Calculated properties

At the HSE06 level, the O-Se pair (Oᵢ–Se_Si) in Si (silicon) (charge +1, spin 1/2, about Cs symmetry, nucleus: Si with 4 Si at 2.35 to 2.36 Å, 5.83 Å from the atom with the most spin, mean of 2 alike) (remark: probably depends on the cell's size; the isotropic part lacks core polarization) shows a ²⁹Si HFC A_xx (principal value of smallest magnitude) of -17.8 MHz, a ²⁹Si hyperfine parameter A_2 (principal values ordered by magnitude) of -17.9 MHz and a largest-magnitude principal component of A(²⁹Si) of -19.6 MHz.
According to HSE06, Fe incorporated on the Si sublattice in zinc-blende silicon carbide (3C polytype, charge +2, spin 1, about Td symmetry, nucleus: Si with 4 C at 1.88 to 1.89 Å, 4.37 Å from the atom with the most spin, mean of 6 alike) (remark: may be spin-contaminated; the isotropic part lacks core polarization) has a ²⁹Si HFC A_xx (principal value of smallest magnitude) of -0.51 MHz, a ²⁹Si hyperfine parameter A_2 (principal values ordered by magnitude) of -0.53 MHz and a largest-magnitude principal component of A(²⁹Si) of -1.27 MHz.
At the HSE06 level, C on N's site next to Si on N's site in beta-Si3N4 (P63/m) (charge -1, spin 1/2, on the N site with 3 Si at a mean 1.73 Å and the N site with 3 Si at a mean 1.73 Å, about C1 symmetry, nucleus: Si with 4 N at 1.69 to 1.74 Å, 3.05 Å from the atom with the most spin) (remark: this charge is never the stable one; the isotropic part lacks core polarization) shows a ²⁹Si HFC A_xx (principal value of smallest magnitude) of -48.2 MHz, a ²⁹Si hyperfine parameter A_2 (principal values ordered by magnitude) of -48.4 MHz and a largest-magnitude principal component of A(²⁹Si) of -55.2 MHz.
At the HSE06 level, the O-C pair (O_N–C_N) in sinoite (disilicon dinitride oxide) (charge +1, spin 1/2, about C1 symmetry, nucleus: Si with 1 O at 1.62 Å, 2 N at 1.71 to 1.73 Å and 1 C at 1.82 Å, 1.82 Å from the atom with the most spin) (remark: the isotropic part lacks core polarization) shows a ²⁹Si HFC A_xx (principal value of smallest magnitude) of 33.3 MHz, a ²⁹Si hyperfine parameter A_2 (principal values ordered by magnitude) of 35.5 MHz and a largest-magnitude principal component of A(²⁹Si) of 37.0 MHz.
At the HSE06 level, Cd incorporated on the Si sublattice in α-quartz silica (charge +1, spin 3/2, about C1 symmetry, nucleus: Si with 4 O at 1.60 to 1.67 Å, 1.67 Å from the atom with the most spin) (remark: a lower, rearranged state exists; the isotropic part lacks core polarization) shows a ²⁹Si HFC A_xx (principal value of smallest magnitude) of 10.5 MHz, a ²⁹Si hyperfine parameter A_2 (principal values ordered by magnitude) of 11.3 MHz and a largest-magnitude principal component of A(²⁹Si) of 12.3 MHz.
According to HSE06, Co on Si's site in zinc-blende SiGe (F-43m) (an ordered alloy, charge -2, spin 3/2, about Td symmetry, nucleus: Si with 4 Ge at 2.40 to 2.41 Å, 5.53 Å from the atom with the most spin, mean of 6 alike) (remark: the isotropic part lacks core polarization) has a ²⁹Si HFC A_xx (principal value of smallest magnitude) of -0.32 MHz, a ²⁹Si hyperfine parameter A_2 (principal values ordered by magnitude) of -0.36 MHz and a largest-magnitude principal component of A(²⁹Si) of -0.61 MHz.